Simulation summary

formula; space group; system; functional; remark; result
monoclinic Cu2Pt; C2/m, #12; (100) facet, 7.9 Å thick film; DFT (PBE); -; "mean distance to the closest neighbouring atom 2.560 Å; slab thickness d between the centres of the outermost atoms 6.500 Å; shortest interatomic distance d_min 2.543 Å"
AuGaZn; -; thin (10-10)-oriented layer, slab thickness of about 12 Å, indexed in the ordered cell, Au atoms nearest the surface replaced with Cu; DFT (PBEsol); -; "mean distance to the closest neighbouring atom 2.555 Å; vertical distance between the top and bottom atoms 10.52 Å; substituent–host nearest-neighbor distance in the film 2.437 Å"
copper (Cu); -; (110) facet, 9.0 Å thick film; DFT (PBE); -; "mean distance to the closest neighbouring atom 2.508 Å; slab thickness d between the centres of the outermost atoms 7.529 Å; shortest interatomic distance d_min 2.492 Å"
Hf2TiS6; C2/m; sheet, 2 layers; PBE+D3(BJ); -; "mean distance to the closest neighbouring atom 2.477 Å; vertical distance between the top and bottom atoms 8.707 Å; avg. interlayer spacing 5.718 Å"
wurtzite aluminum arsenide; -; (10-10) facet, 7.0 Å thick film; DFT (r2SCAN); -; "mean distance to the closest neighbouring atom 2.396 Å; slab thickness d between the centres of the outermost atoms 5.096 Å; shortest interatomic distance d_min 2.355 Å"
tetragonal chromium disilicide (CrSi2); I4/mmm, #139; (110) facet, 8.7 Å thick film; DFT (PBE); doubtful; "mean distance to the closest neighbouring atom 2.431 Å; slab thickness d between the centres of the outermost atoms 6.614 Å; shortest interatomic distance d_min 2.403 Å"
orthorhombic CVW; Pmn21, #31; (100) facet, 7.4 Å thick film; DFT (PBE); -; "mean distance to the closest neighbouring atom 2.012 Å; slab thickness d between the centres of the outermost atoms 6.112 Å; shortest interatomic distance d_min 1.931 Å"
orthorhombic B2ScTa; Pmn21, #31; (100) facet, 9.4 Å thick film; DFT (PBEsol); -; "mean distance to the closest neighbouring atom 2.070 Å; slab thickness d between the centres of the outermost atoms 8.268 Å; shortest interatomic distance d_min 1.736 Å"
W; Im-3m; (110) surface, 6.7 Å film; DFT (PBEsol); -; "mean distance to the closest neighbouring atom 2.674 Å; slab thickness d between the centres of the outermost atoms 4.318 Å; shortest interatomic distance d_min 2.674 Å"
orthorhombic GeSiTi; Fdd2, #43; (100) facet, 4.9 Å thick film; DFT (PBEsol); -; "mean distance to the closest neighbouring atom 2.357 Å; slab thickness d between the centres of the outermost atoms 3.209 Å; shortest interatomic distance d_min 2.291 Å"
trigonal AlCu2InO4; P-3m1, #164; (10-10) facet, 5.3 Å thick film; DFT (PBEsol); -; "mean distance to the closest neighbouring atom 1.868 Å; slab thickness d between the centres of the outermost atoms 4.870 Å; shortest interatomic distance d_min 1.827 Å"
Mo3InSe3; P63/m; (0001) surface, 8.9 Å film; DFT-LDA; -; "mean distance to the closest neighbouring atom 2.597 Å; slab thickness d between the centres of the outermost atoms 6.907 Å; shortest interatomic distance d_min 2.504 Å"
rhombohedral SSeSn2; R-3m, #166; (11-20) facet, 4.1 Å thick film; DFT (PBEsol); -; "mean distance to the closest neighbouring atom 2.651 Å; slab thickness d between the centres of the outermost atoms 2.077 Å; shortest interatomic distance d_min 2.618 Å"
MoTa; -; thin (010)-oriented layer, film thickness ~9 Å, {110}-oriented with respect to the parent cubic axes, Nb in place of the outermost Ta; DFT (PBE); -; "mean distance to the closest neighbouring atom 2.732 Å; vertical distance between the top and bottom atoms 7.007 Å; substituent–host nearest-neighbor distance in the film 2.770 Å"
rhombohedral LaY; R3m, #160; (11-20) facet, 7.4 Å thick film; DFT (PBE); -; "mean distance to the closest neighbouring atom 3.504 Å; slab thickness d between the centres of the outermost atoms 5.689 Å; shortest interatomic distance d_min 3.414 Å"
monoclinic Al3Ga2Sb5; C2, #5; (100) facet, 14.6 Å thick film; DFT (PBEsol); -; "mean distance to the closest neighbouring atom 2.666 Å; slab thickness d between the centres of the outermost atoms 13.35 Å; shortest interatomic distance d_min 2.623 Å"
monoclinic HfS10Sn4; C2/m, #12; 2D sheet, 1 monolayer; PBE+D3(BJ); doubtful: the k-mesh, or the interpolation on it, may be too coarse; "mean distance to the closest neighbouring atom 2.565 Å; vertical distance between the top and bottom atoms 3.020 Å; lattice parameter a 3.705 Å; cell length b 31.52 Å"
orthorhombic AgSi4; Fmmm, #69; (100) facet, 4.9 Å thick film; DFT (PBEsol); -; "mean distance to the closest neighbouring atom 2.426 Å; slab thickness d between the centres of the outermost atoms 2.964 Å; shortest interatomic distance d_min 2.397 Å"
CoNiGeSi; Pmc21; (010) surface, 17.5 Å film; DFT (PBEsol); -; "mean distance to the closest neighbouring atom 2.270 Å; slab thickness d between the centres of the outermost atoms 16.14 Å; shortest interatomic distance d_min 2.218 Å"
TiCrO4; Pmn21; (100) surface, 4.4 Å film; DFT (PBEsol); -; "mean distance to the closest neighbouring atom 1.744 Å; slab thickness d between the centres of the outermost atoms 5.330 Å; shortest interatomic distance d_min 1.569 Å"
Ga2AsSb; P3m1; (11-20) surface, 10.6 Å film; DFT (PBE); -; "mean distance to the closest neighbouring atom 2.523 Å; slab thickness d between the centres of the outermost atoms 9.235 Å; shortest interatomic distance d_min 2.439 Å"
monoclinic Bi2Sb2Se3Te3; Cm, #8; 2D sheet, 2-layer; PBE+D3(BJ); -; "mean distance to the closest neighbouring atom 2.934 Å; vertical distance between the top and bottom atoms 17.16 Å; avg. interlayer spacing 9.814 Å"
monoclinic Hf4Se10Zr; C2/m, #12; 2D sheet, 1 monolayer; r2SCAN+D3(BJ); -; "mean distance to the closest neighbouring atom 2.665 Å; vertical distance between the top and bottom atoms 3.124 Å; lattice parameter a 3.770 Å; cell length b 32.53 Å"
MnP-type nickel germanide; -; (010) facet, 6.9 Å thick film; DFT (PBEsol); -; "mean distance to the closest neighbouring atom 2.320 Å; slab thickness d between the centres of the outermost atoms 5.180 Å; shortest interatomic distance d_min 2.307 Å"
C; R-3m; sheet, 4 layers; rVV10; -; "mean distance to the closest neighbouring atom 1.426 Å; vertical distance between the top and bottom atoms 10.56 Å; avg. interlayer spacing 3.519 Å"
rhombohedral Ag3Au; R-3m, #166; (11-20) facet, 7.2 Å thick film; DFT (PBEsol); -; "mean distance to the closest neighbouring atom 2.792 Å; slab thickness d between the centres of the outermost atoms 5.617 Å; shortest interatomic distance d_min 2.760 Å"
cubic HfRh3; Pm-3m, #221; (111) facet, 4.5 Å thick film; DFT (PBE); -; "mean distance to the closest neighbouring atom 2.652 Å; slab thickness d between the centres of the outermost atoms 2.148 Å; shortest interatomic distance d_min 2.652 Å"
monoclinic Ge2SSe; P21/m, #11; 2D sheet, 1 monolayer; rVV10; -; "mean distance to the closest neighbouring atom 2.499 Å; vertical distance between the top and bottom atoms 2.532 Å; lattice parameter a 3.881 Å; cell length b 4.377 Å"
L12 NbRu3; -; (111) facet, 6.7 Å thick film; DFT (PBE); -; "mean distance to the closest neighbouring atom 2.676 Å; slab thickness d between the centres of the outermost atoms 4.356 Å; shortest interatomic distance d_min 2.653 Å"
D022 tantalum trialuminide; -; (100) facet, 11.5 Å thick film; DFT (PBEsol); -; "mean distance to the closest neighbouring atom 2.693 Å; slab thickness d between the centres of the outermost atoms 9.622 Å; shortest interatomic distance d_min 2.647 Å"
MoNbAs2; P-3m1; (10-10) surface, 14.4 Å film; DFT (PBEsol); -; "mean distance to the closest neighbouring atom 2.516 Å; slab thickness d between the centres of the outermost atoms 13.60 Å; shortest interatomic distance d_min 2.400 Å"
monoclinic Al2Ga; C2/m, #12; (100) facet, 21.1 Å thick film; DFT (PBEsol); -; "mean distance to the closest neighbouring atom 2.828 Å; slab thickness d between the centres of the outermost atoms 18.95 Å; shortest interatomic distance d_min 2.826 Å"